Calculated properties

We ran DFT-r2SCAN on Ir2Ru (#71) and found that its ρλ along the worst axis is 4.83 ×10⁻¹⁶ Ω m². We ran DFT-r2SCAN on Ni4FeY (#187) and found that its intensity reflection coefficient at 450 nm is 59 %, its intensity reflection coefficient at 550 nm is 62 %, its intensity reflection coefficient at 633 nm is 63 % and its intensity reflection coefficient at 650 nm is 63 %.